DFT results

Formula & Space group & Method & N(E$_F$) including spin-orbit coupling [per eV per atom] \\
\hline
orthorhombic CoMo$_5$Ta$_6$ & Immm & r²SCAN & 0.56 \\